DFT results

PtAlO₂ (No. 166)
functional: rVV10
mean atomic volume: 10.9 Å³ per atom

Sr₂CAs₂BrI (No. 8)
functional: DFT (LDA)
remark: doubtful
mean electronic dielectric constant ε∞: 5.678
static refractive index n(0) averaged over directions: 2.383

Y₂PdAg (No. 123)
functional: BEEF-vdW
density of electronic states g(E) within roughly 0.2 eV on either side of the Fermi level: 0.815 states/eV per atom
mean Fermi velocity ⟨vF⟩: 4.993 10⁵ m/s
directionally averaged bare plasma frequency: 5.325 eV
in-plane Drude plasma frequency: 5.380 eV
Drude plasma frequency for light polarized along c: 5.213 eV
mean ρ0 × λ over crystal directions: 9.690 10⁻¹⁶ Ω m²

InAl₂GaN₂Sb₂ (No. 6)
functional: DFT-PBEsol
theoretical band gap: 0.00 eV

CdHgSeTe (No. 187)
functional: DFT-HSE06
theoretical minimum direct energy gap: 0.769 eV
directionally averaged hole effective mass (harmonic mean): 0.262 m₀

HfAlC₂ (No. 123)
functional: PET-OMat-S (machine-learned potential)
lowest optical phonon frequency at Γ (imaginary shown as negative): 189.4 cm^-1

CaMgAsN₃ (No. 4)
functional: PET-OMat-S (machine-learned potential)
mean atomic volume: 13.8 Å³ per atom

cubic dicalcium germanide
functional: DFT-r2SCAN
remark: without LO-TO splitting
highest Γ-point phonon frequency: 193 cm^-1